Simulation summary

At the PBEsol on HSE06 geometries level, Tc on Hf's site in monoclinic HfO2 (space group P21/c) (charge -1, spin 1, about C1 symmetry, nucleus: Hf with 7 O at 2.04 to 2.24 Å, 3.15 Å from the atom with the most spin) (remark: hardly checked against measurements for such a metal; the isotropic part lacks core polarization) shows an A_iso(¹⁷⁷Hf) of 13.0 MHz and a ¹⁷⁷Hf anisotropic hyperfine parameter b (A∥ = a + 2b) of -0.32 MHz.